{"formula": "hydroxylated α-cristobalite SiO2(101) with 4.9 single silanols per nm²", "case": "reaction O-H* + CoCp(CO)2 → O-Co(CO)2* + CpH (first ligand exchange), lateral cell area of 1.63 nm²", "xc": "r2SCAN+rVV10", "d(H–C) at the TS (bond formed) [Å]": 1.19, "d(Co–O) at the TS (bond formed) [Å]": 2.96, "transition-state interatomic distance of the O–H bond broken in the reaction [Å]": 1.96, "TS bond length r(Co–C), shortest of 5 bonds broken in the reaction [Å]": 2.06, "length of the longest of 5 scissile Co–C bonds in the TS geometry [Å]": 2.11, "lower bound on ν_imag at the transition state [cm-1]": 80}
{"formula": "amorphous In-Ga-Zn oxide (In:Ga:Zn = 2:1:3)", "case": "H atom (neighbours Zn at 1.63 Å (which has 3 O), Zn at 1.66 Å (4 O); nearest O at 2.44 and 2.51 Å) at interstitial H (charge -1; as H on metal; nearest metals Zn at 1.6 Å, Zn at 1.7 Å, Zn at 2.8 Å, Zn at 2.8 Å and Ga at 3.0 Å)", "xc": "HSE06 on r2SCAN geometries", "remark": "such values missed their lab check, which had only other elements; a learned potential made the glass; usually not the lowest form at this charge", "electric quadrupole coupling constant C_Q of the ²H nucleus [MHz]": 0.064, "EFG tensor asymmetry": 0.49}
{"formula": "ordered Mg0.5Zn0.5Se", "sg": "P-4m2, no. 115", "case": "Ru on the Mg site (Ru_Mg), alloy with ordered site occupancies", "xc": "HSE06 hybrid DFT", "highest stable defect charge state [e]": 2, "lowest stable defect charge state [e]": -1}
{"formula": "the reaction chd* → cyclo[CH2CHCHCHCHCH]* + H* on Rh(111) precovered with 1.9 acac per nm²", "case": "1.57 nm² cell, acac: acetylacetonate, chd: 1,3-cyclohexadiene", "xc": "optB88-vdW//rev-vdW-DF2", "remark": "the same calculation in rev-vdW-DF2 missed its lab check on clean surfaces' barriers; any barrier to entering the layer is left out", "saddle-point energy with respect to the gaseous reactant [eV]": -1.68}
{"formula": "rock salt Al0.67Sc0.33N with As on 8.33% of the anion sites", "case": "zero stress, one Al32Sc16N44As4 special quasirandom structure (SQS)", "xc": "GGA-PBEsol", "remark": "the same calculation in r2SCAN+rVV10 missed its lab check", "ΔE vs. wurtzite (B4) [meV per formula unit]": 160.0}
{"formula": "a bilayer of SnSSe (Se-Sn-S from the bottom) on ZrSe2 sliding from AbC AcB to AbC BaC stacking", "case": "sites lettered from the bottom, anions in capitals, strained to a common lattice", "xc": "rev-vdW-DF2", "remark": "not checked against measurements; sensitive to the choice of valence shells", "E_b in AbC AcB stacking [meV Å⁻²]": 19.36, "sliding energy barrier from AbC AcB stacking [meV per unit cell]": 25.72, "areal energy barrier to sliding, leaving the AbC AcB stacking configuration [meV Å⁻²]": 2.098, "sliding energy barrier from AbC BaC stacking [meV per unit cell]": 6.15, "maximum interlayer shear stress for sliding out of AbC AcB stacking [MPa]": 419}
{"formula": "MoSe2 (2H polytype, P63/mmc) containing 6.7×10²⁰ V atoms per cm³ on 4.17% of its Mo lattice sites", "case": "non-SOC calculation, bulk layered phase, ordered array of charge-neutral dopants, undoped lattice constants from r2SCAN+rVV10", "xc": "HSE06 on r2SCAN+rVV10 geometries", "remark": "not checked against measurements", "height of the conduction valley at 0.25 of the K-to-H distance above the conduction band minimum in the pristine host [eV]": 0.170, "change upon doping in the energy offset from the CBM of the conduction valley at fractional position 0.25 on the path from K to H [eV]": -0.026, "energy of the K valence-band valley below the valence-band maximum in the undoped host [eV]": 0.272, "change in the K-point valence valley depth below the VBM due to doping [eV]": -0.031}
{"formula": "a-Si3N4 with 4.3 NH2/nm² and 4.3 NH/nm²", "case": "etch step (*N)SiF3 + HF(g) + HF(g) → *NH + HF(g) + SiF4(g) (HF breaking the last Si-N back bond, with a second HF as the proton's relay; once the site has reacted with 2 HF; the site also has a dative bond to *NH2), initial d(Si–F) = 1.61, 1.61 and 1.63 Å, d(Si–N) = 1.73 and 2.15 Å at the reacting Si, 1.73 Å bond cleaved, 1.16 nm² supercell", "xc": "r2SCAN+rVV10", "remark": "one patch of a glass that a learned potential made; one site of one small amorphous model; the relay never takes the proton; the saddle covers only part of the step; the surface is metastable, as it has a lower form", "barrier ZPE correction (referenced to the adsorbed initial state) [eV]": -0.06, "zero-point correction to the barrier measured from the separated reactants [eV]": 0.09}
{"formula": "polar o-phase (Pca21) ZrO2 (001) film with 6 layers of metal ions and vacuum on both sides", "case": "bulk P ∥ c, 1×2 cell, 2 × [OH⁻(ads) on the +P face, H⁺(ads) on the −P face] + 1 Mg_Zr + 1 V_O per 53 Å² cell, central layers doped", "xc": "PBEsol on r2SCAN+rVV10 geometries", "remark": "not checked against measurements; the doped film is only metastable; includes a rearrangement of a face; sensitive to the arrangement of H; its sign can depend on which middle layer the dopants took", "E_vac offset change vs. undoped film (P+ face minus P− face) [eV]": -1.29}
{"formula": "bare wurtzite ZnO(10-10)", "case": "recoil ejection of Zn from the surface, kick 25° from the outward normal at a random open azimuth to the Zn atom, which has 3 Zn-O bonds to the surface and lies 0.34 Å below the highest atom, 1.34 nm² cell at 0 K", "xc": "HSE06 on r2SCAN geometries", "remark": "not checked against measurements", "neutral Zn removal energy at frozen geometry [eV]": 6.75}
{"formula": "amorphous HfO2 with 6.7 OH per nm²", "case": "band of the O-H stretch of hydrogen-bonded OH bonded to two Hf (the higher in wavenumber of 2 such; one mode per cell) at the reacting site after the step O-H* + O-HfCl3* → (O)2HfCl2* + HCl (earlier: HfCl4 binds at O-H and loses Cl as HCl), 1.2 nm² cell", "xc": "r2SCAN+rVV10", "remark": "one small patch, and a learned potential made the glass; the product may have lower forms", "mean length of the bonds involved in the stretch [Å]": 0.970, "Cartesian interatomic force constant along the bond [eV/Å²]": 45.5, "H···O H-bond distance [Å]": 2.18}
{"formula": "glassy InGaZnO4", "case": "Ga atom (with a share of the trapped electrons; neighbours O at 1.89 and 1.95 Å; H at 1.62 Å; nearest metal In at 2.61 Å; 1.59 Å from the defect) at an O vacancy with one H 2.6 Å away (charge -1; as H on metal; the missing O was bonded to 1 In, 1 Ga and 1 Zn; the metals nearest to the vacant site are In at 1.5 Å, Ga at 1.6 Å, Ga at 2.6 Å, Ga at 3.5 Å and Ga at 3.6 Å)", "xc": "r2SCAN meta-GGA", "remark": "a learned potential made the glass; the structure isn't a minimum in HSE06; metals trap two of the electrons, and in HSE06 such forms are almost never as stable as charge +1", "increase in s-electron count within the atomic sphere relative to the same atom without the defect": 0.14}